MgNiF4 in I41md, T/K = 600 by r2SCAN+U => cutoff frequency for 50% of the phonon heat transport in 100 nm grains 113 cm-1, cutoff frequency for 90% of the phonon heat transport in 100 nm grains 268 cm-1
anti-CdI2-type Ta2C by r2SCAN meta-GGA => ρ_a(300 K) 15 μΩ-cm, electrical resistivity along the c axis at 300 K 12 μΩ-cm [experiment: resistivity = 49 μΩ cm (293 K)]
InAl2P3 in Cc, T/K = 600 by r2SCAN meta-GGA => lattice contribution to the thermal conductivity along a within one grain of size 100 nm 4.5 W/m-K, b-axis κ_ph within one 100 nm crystallite 3.7 W/m-K, intragrain lattice thermal conductivity along c for a grain size of 100 nm 5.0 W/m-K
Ni4Pd5 in I4/mmm by DFT (PBEsol) => current-weighted average electron MFP ⟨ℓ⟩ at 300 K 36 nm, conductivity spin polarization (σ_maj − σ_min)/(σ_maj + σ_min) 77 %